Calculated properties

Task: estimate the r2SCAN+D4 result for H6 I1 P1 Si1 [Cm].
Answer: magnetic moment 0.00 μB per atom

Q: What does r2SCAN meta-GGA give for Ac1 Bi1 Te1 [Pnma]?
A: The magnetic moment is 0.00 μB per atom.

Q: What does r2SCAN+D4 give for I2 O5 [Pc]?
A: The magnetic moment is 0.00 μB per atom.

Q: What does GGA-PBEsol give for K2PdI4 [P4/mmm]?
A: The magnetic moment is 0.00 μB per atom.

Task: estimate the r2SCAN+rVV10 result for tetragonal perovskite TiSnO3.
Answer: magnetic moment 0.00 μB per atom

Q: What does r2SCAN meta-GGA give for As2 Na1 Si2 [C2/m]?
A: The magnetic moment is 0.00 μB per atom.

Q: What does r2SCAN meta-GGA give for In1 K1 S2 [P41212]?
A: The magnetic moment is 0.00 μB per atom.

Q: What does GGA-PBE give for Lu2 Rh1 Zn1 [Fm-3m]?
A: The magnetic moment is 0.00 μB per atom.

Task: estimate the HSEsol result for Bi1 Ca1 Cs1 [P-62m].
Answer: magnetic moment 0.00 μB per atom

Q: What does GGA-PBE give for LaZnGa [P63mc]?
A: The magnetic moment is 0.00 μB per atom.

Task: estimate the r2SCAN+rVV10 result for Cl2 Hf1 N2 Ti1 [P2/c].
Answer: magnetic moment 0.00 μB per atom

Q: What does GGA-PBE give for Sc1 Te2 [Pa-3]?
A: The magnetic moment is 0.00 μB per atom.